First-principles data

## WSSe (space group R3m), sheet, 2 layers
HSE06@PBE results
remark: doubtful
ionization potential: 5.88 eV